DFT results

HSEsol gives copper aluminum selenide (#156) a theoretical band gap of 0.20 eV. Measurements on CuAlSe2 (chalcopyrite, I-42d) find a band gap of 2.71 eV.